Simulation summary

crystal; symmetry; case; functional; surface energy σ [J m-2]
Re3Al2B; P4132; (310) surface; DFT-r2SCAN; 2.05